Calculated properties

Calculations on As on O's site in bixbyite In2O3 in Ia-3 (net spin 0 μB at charge +5 and 1 μB at charge +4, in a metastable form at charge +5) with HISS + one-dimensional multiphonon theory with HSE06 coupling (remark: it has rearranged away from the named sites; one charge is never the lowest (negative U); an unsure charge correction; one vibration describes it poorly; from an extrapolated curve; other routes probably dominate; such values missed their lab check badly, and real capture can be far faster) yield an electron-capture cross section of the +5 charge state at 300 K, direct multiphonon process of 8.1e-23 cm².

With r2SCAN + one-dimensional multiphonon theory with HSE06 coupling, we obtain for a Ca atom occupying a Hf lattice site next to an O vacancy defect in baddeleyite-type hafnium oxide (O site type: 3 × Hf at mean 2.08 Å, spin polarization 0 μB at q = 0 and 1 μB at q = -1, metastable minimum used for q = -1) (remark: such values missed their lab check badly, and real capture can be far faster) an electron-capture cross section of the 0 charge state at 300 K, direct multiphonon process of 7.3e-15 cm².